Computed values

Compound & System & Method & Remark & Total adsorption energy of both molecules before reaction, negative if bound [eV] \\
\hline
a-SiO$_2$ with 4.1 OH/nm² & etch step (*O)SiF3 + HF(g) + NH3(g) → *OH + NH3(g) + SiF4(g) (HF breaking the last Si-O back bond, with NH3 as the proton's relay; once the site has reacted with 2 HF), Si site, starting bonds (Å): F 1.57, F 1.57, F 1.57, O 1.59, cell 1.45 nm² & rev-vdW-DF2//r2SCAN+rVV10 & not checked against measurements; a proton is already shared or passed in the adsorbed state; a structure isn't fully relaxed; one patch of a glass that a learned potential made; one site of one small amorphous model; the surface is metastable, as it has a lower form & -1.76 \\